compound  case  functional  remark  initial-state Ga 1s core-level binding energy shift relative to the Ga average in the defect-free film [eV]  initial-state Ga 1s core-level shift (CLS) from the same atom's binding energy in the pristine structure [eV]
amorphous In-Ga mixed oxide with a molar In-to-Ga ratio of 1:2  Ga atom (bonded to 4 O; to 5 O without the defect; 3.50 Å from the defect) at an O vacancy (charge +2; the missing O was bonded to 2 In and 1 Ga; nearest metals In at 2.2 Å, In at 2.3 Å, Ga at 2.8 Å, Ga at 3.3 Å and Ga at 3.5 Å)  r²SCAN  not checked against measurements; a learned potential made the glass; includes a lasting rearrangement of the glass; without the cell's charged background, about 0.2 eV higher per unit of positive charge; with the core hole its sign may differ  -0.34  -0.39
amorphous Ga-Zn mixed oxide with a molar Ga-to-Zn ratio of 5:1  Ga atom (bonded to 4 O; 3.44 Å from the defect) at interstitial H (charge -1; as a hydroxyl; nearest metals Ga at 2.4 Å, Ga at 2.5 Å, Ga at 2.6 Å, Ga at 3.1 Å and Ga at 3.2 Å)  r²SCAN  not checked against measurements; a learned potential made the glass; metals trap two of the electrons; includes a lasting rearrangement of the glass; without the cell's charged background, about 0.2 eV higher per unit of positive charge; with the core hole its sign may differ  0.18  -0.07
amorphous In-Ga mixed oxide with a molar In-to-Ga ratio of 1:1  Ga atom (bonded to 4 O; to 5 O without the defect; 3.95 Å from the defect) at an O vacancy with one H 2.1 Å away (charge -1; as H on metal; the missing O was bonded to 2 In and 1 Ga; the metals nearest to the vacant site are Ga at 1.6 Å, In at 2.0 Å, In at 2.2 Å, In at 3.7 Å and Ga at 3.7 Å)  r²SCAN  not checked against measurements; a learned potential made the glass; it may ionize in a larger cell; metals trap two of the electrons, and in HSE06 such forms are almost never as stable as charge +1; without the cell's charged background, about 0.2 eV higher per unit of positive charge; with the core hole its sign may differ  0.06  -0.04
amorphous In-Ga oxide (In:Ga = 1:5)  Ga atom (bonded to 4 O; 3.97 Å from the defect) at an O vacancy holding one H (charge -1; as H on metal; the missing O was bonded to 3 Ga; nearest metals Ga at 2.0 Å, Ga at 2.2 Å, Ga at 2.2 Å, Ga at 3.4 Å and In at 3.5 Å)  r²SCAN  not checked against measurements; a learned potential made the glass; it may ionize in a larger cell; metals trap two of the electrons, and in HSE06 such forms are almost never as stable as charge +1; without the cell's charged background, about 0.2 eV higher per unit of positive charge; with the core hole its sign may differ  -0.25  -0.17
amorphous In-Ga mixed oxide with a molar In-to-Ga ratio of 2:1  Ga atom (bonded to 5 O; 3.77 Å from the defect) at an O vacancy (charge +2; the missing O was bonded to 4 In; nearest metals In at 2.3 Å, In at 2.3 Å, In at 2.5 Å, In at 2.7 Å and Ga at 3.8 Å)  r²SCAN  not checked against measurements; a learned potential made the glass; without the cell's charged background, about 0.2 eV higher per unit of positive charge; with the core hole its sign may differ  -0.05  0.03
amorphous In-Ga-Zn oxide (In:Ga:Zn = 3:1:1)  Ga atom (bonded to 4 O; 3.57 Å from the defect) at an O vacancy holding one H (charge -1; as H on metal; the missing O was bonded to 2 In and 2 Zn; nearest metals Zn at 1.7 Å, Zn at 1.9 Å, In at 2.4 Å, Zn at 2.5 Å and Ga at 3.2 Å)  r²SCAN  not checked against measurements; a learned potential made the glass; it may ionize in a larger cell; metals trap two of the electrons, and in HSE06 such forms are almost never as stable as charge +1; includes a lasting rearrangement of the glass; without the cell's charged background, about 0.2 eV higher per unit of positive charge; with the core hole its sign may differ  0.03  -0.08
amorphous oxide with a metal composition of In:Ga:Zn = 3:2:1  Ga atom (bonded to 5 O; 3.31 Å from the defect) at interstitial H (charge -1; as H on metal; nearest metals In at 1.8 Å, Ga at 2.4 Å, Ga at 2.9 Å, In at 2.9 Å and Zn at 3.0 Å)  r²SCAN  not checked against measurements; a learned potential made the glass; usually not the lowest form at this charge; without the cell's charged background, about 0.2 eV higher per unit of positive charge; with the core hole its sign may differ  -0.40  0.04
amorphous In-Ga-Zn oxide (In:Ga:Zn = 2:1:1)  Ga atom (with a share of the trapped electrons; neighbours O at 1.91, 1.96 and 2.05 Å; nearest metal Zn at 2.49 Å; 1.65 Å from the defect) at an O vacancy holding one H (charge -1; as H on metal; the missing O was bonded to 1 Ga and 2 Zn; nearest metals Zn at 1.6 Å, Ga at 1.6 Å, Zn at 2.6 Å, Zn at 2.7 Å and Zn at 3.4 Å)  r²SCAN  not checked against measurements; a learned potential made the glass; it may ionize in a larger cell; metals trap two of the electrons, and in HSE06 such forms are almost never as stable as charge +1; without the cell's charged background, about 0.2 eV higher per unit of positive charge; with the core hole its sign may differ  0.04  -0.19
amorphous oxide with a metal composition of In:Ga:Zn = 1:1:4  Ga atom (neighbours O at 1.83, 1.85 and 1.87 Å; H at 1.63 Å; nearest metal Zn at 2.97 Å; 1.63 Å from the defect) at an O vacancy holding two H (charge 0; as two H on metals; the missing O was bonded to 1 In, 1 Ga and 2 Zn; nearest metals Ga at 1.8 Å, Zn at 2.1 Å, In at 2.4 Å, Zn at 2.6 Å and Ga at 3.3 Å)  r²SCAN  not checked against measurements; a learned potential made the glass; with the core hole its sign may differ  0.55  0.45
amorphous oxide with a metal composition of In:Ga:Zn = 1:3:2  Ga atom (bonded to 4 O; to 5 O without the defect; 2.97 Å from the defect) at interstitial H (charge -1; as H on metal; nearest metals Zn at 1.7 Å, Zn at 1.7 Å, Ga at 2.6 Å, Ga at 3.0 Å and Zn at 3.6 Å)  r²SCAN  not checked against measurements; a learned potential made the glass; usually not the lowest form at this charge; without the cell's charged background, about 0.2 eV higher per unit of positive charge; with the core hole its sign may differ  -0.23  0.07
amorphous Ga-Zn oxide (Ga:Zn = 2:1)  Ga atom (bonded to 4 O; 3.53 Å from the defect) at interstitial H (charge -1; as H on metal; nearest metals Ga at 1.6 Å, Ga at 3.3 Å, Ga at 3.4 Å, Ga at 3.5 Å and Ga at 3.5 Å)  r²SCAN  not checked against measurements; a learned potential made the glass; usually not the lowest form at this charge; without the cell's charged background, about 0.2 eV higher per unit of positive charge; with the core hole its sign may differ  0.00  -0.16
amorphous In-Ga-Zn oxide (In:Ga:Zn = 1:4:1)  Ga atom (bonded to 5 O; 3.03 Å from the defect) at an O vacancy holding two H (charge +2; as one H on metal and a hydroxyl; the missing O was bonded to 2 Ga and 1 Zn; nearest metals Ga at 1.8 Å, Ga at 1.9 Å, Zn at 2.6 Å, Ga at 2.9 Å and Ga at 3.7 Å)  r²SCAN  not checked against measurements; a learned potential made the glass; without the cell's charged background, about 0.2 eV higher per unit of positive charge; with the core hole its sign may differ  0.81  0.47
amorphous oxide with a metal composition of In:Ga:Zn = 4:2:3  Ga atom (neighbours O at 1.91, 1.93, 1.98, 2.00 and 2.13 Å; H at 1.73 Å; nearest metal Ga at 2.72 Å; 1.73 Å from the defect) at an O vacancy with one H 2.8 Å away (charge -1; as H on metal; the missing O was bonded to 3 In; the metals nearest to the vacant site are In at 1.9 Å, In at 2.0 Å, In at 2.5 Å, In at 3.1 Å and In at 3.2 Å)  r²SCAN  not checked against measurements; a learned potential made the glass; metals trap two of the electrons, and in HSE06 such forms are almost never as stable as charge +1; without the cell's charged background, about 0.2 eV higher per unit of positive charge; with the core hole its sign may differ  -0.30  -0.25
a-Ga₂O₃  Ga atom (bonded to 5 O; 3.77 Å from the defect) at an O vacancy holding two H (charge +2; as one H on metal and a hydroxyl; the missing O was bonded to 3 Ga; nearest metals Ga at 1.8 Å, Ga at 1.8 Å, Ga at 2.3 Å, Ga at 2.9 Å and Ga at 3.3 Å)  r²SCAN  not checked against measurements; a learned potential made the glass; without the cell's charged background, about 0.2 eV higher per unit of positive charge; with the core hole its sign may differ  -0.06  0.09
amorphous In-Ga-Zn oxide (In:Ga:Zn = 1:1:2)  Ga atom (bonded to 4 O; 3.43 Å from the defect) at an O vacancy (charge +2; the missing O was bonded to 4 In; nearest metals In at 2.3 Å, In at 2.4 Å, In at 2.4 Å, Zn at 2.8 Å and In at 3.3 Å)  r²SCAN  not checked against measurements; a learned potential made the glass; includes a lasting rearrangement of the glass; without the cell's charged background, about 0.2 eV higher per unit of positive charge; with the core hole its sign may differ  -0.07  0.11
amorphous Ga-Zn oxide (Ga:Zn = 1:1)  Ga atom (bonded to 4 O; 2.42 Å from the defect) at an O vacancy (charge +2; the missing O was bonded to 2 Ga and 1 Zn; nearest metals Zn at 1.8 Å, Ga at 2.0 Å, Ga at 2.4 Å, Ga at 3.0 Å and Zn at 3.2 Å)  r²SCAN  not checked against measurements; a learned potential made the glass; without the cell's charged background, about 0.2 eV higher per unit of positive charge; with the core hole its sign may differ  0.44  0.52
amorphous InGaZnO4 (cooled at 3 K/ps)  Ga atom (bonded to 4 O; 3.18 Å from the defect) at an O vacancy with one H 3.4 Å away (charge -1; as H on metal; the missing O was bonded to 2 Ga and 2 Zn; the metals nearest to the vacant site are Zn at 1.3 Å, Zn at 1.6 Å, Ga at 2.3 Å, In at 2.8 Å and Ga at 3.2 Å)  r²SCAN  not checked against measurements; a learned potential made the glass; it may ionize in a larger cell; metals trap two of the electrons, and in HSE06 such forms are almost never as stable as charge +1; without the cell's charged background, about 0.2 eV higher per unit of positive charge; with the core hole its sign may differ  -0.23  -0.27
amorphous oxide with a metal composition of In:Ga:Zn = 1:3:6  Ga atom (bonded to 4 O; to 5 O without the defect; 2.38 Å from the defect) at an O vacancy (charge 0; the missing O was bonded to 1 In, 1 Ga and 2 Zn; nearest metals Zn at 1.6 Å, Zn at 1.7 Å, In at 2.2 Å, Ga at 2.4 Å and Zn at 2.8 Å)  r²SCAN  not checked against measurements; a learned potential made the glass; with the core hole its sign may differ  0.20  0.27
amorphous oxide with a metal composition of In:Ga:Zn = 2:3:1  Ga atom (bonded to 4 O; to 5 O without the defect; 2.58 Å from the defect) at an O vacancy with one H 2.0 Å away (charge -1; as H on metal; the missing O was bonded to 1 In and 2 Ga; the metals nearest to the vacant site are In at 1.5 Å, Ga at 2.0 Å, Ga at 2.6 Å, Zn at 3.3 Å and Ga at 3.4 Å)  r²SCAN  not checked against measurements; a learned potential made the glass; it may ionize in a larger cell; metals trap two of the electrons, and in HSE06 such forms are almost never as stable as charge +1; without the cell's charged background, about 0.2 eV higher per unit of positive charge; with the core hole its sign may differ  -0.37  0.08
amorphous oxide with a metal composition of In:Ga:Zn = 3:1:2  Ga atom (bonded to 4 O; 3.09 Å from the defect) at interstitial H (charge +1; as a hydroxyl; nearest metals Zn at 2.4 Å, Zn at 2.5 Å, Zn at 2.7 Å, Zn at 2.8 Å and Ga at 3.1 Å)  r²SCAN  not checked against measurements; a learned potential made the glass; without the cell's charged background, about 0.2 eV higher per unit of positive charge; with the core hole its sign may differ  0.11  0.09
amorphous Ga-Zn mixed oxide with a molar Ga-to-Zn ratio of 1:2  Ga atom (bonded to 4 O; 3.43 Å from the defect) at an O vacancy (charge +2; the missing O was bonded to 1 Ga and 2 Zn; nearest metals Zn at 2.3 Å, Zn at 2.6 Å, Ga at 2.9 Å, Zn at 3.1 Å and Zn at 3.1 Å)  r²SCAN  not checked against measurements; a learned potential made the glass; without the cell's charged background, about 0.2 eV higher per unit of positive charge; with the core hole its sign may differ  -0.05  0.04
amorphous oxide with a metal composition of In:Ga:Zn = 4:1:1  Ga atom (bonded to 4 O; 2.44 Å from the defect) at an O vacancy with one H 4.0 Å away (charge -1; as H on metal; the missing O was bonded to 4 In; the metals nearest to the vacant site are In at 1.7 Å, In at 1.9 Å, In at 2.0 Å, Zn at 3.7 Å and Ga at 3.8 Å)  r²SCAN  not checked against measurements; a learned potential made the glass; metals trap two of the electrons, and in HSE06 such forms are almost never as stable as charge +1; without the cell's charged background, about 0.2 eV higher per unit of positive charge; with the core hole its sign may differ  -0.06  0.08
amorphous Ga-Zn oxide (Ga:Zn = 1:5)  Ga atom (bonded to 4 O; 2.92 Å from the defect) at interstitial H (charge -1; as a hydroxyl; nearest metals Zn at 2.3 Å, Zn at 2.3 Å, Zn at 2.4 Å, Zn at 2.6 Å and Zn at 2.9 Å)  r²SCAN  not checked against measurements; a learned potential made the glass; it may ionize in a larger cell; metals trap two of the electrons, and in HSE06 such forms are almost never as stable as charge +1; includes a lasting rearrangement of the glass; without the cell's charged background, about 0.2 eV higher per unit of positive charge; with the core hole its sign may differ  -0.05  0.18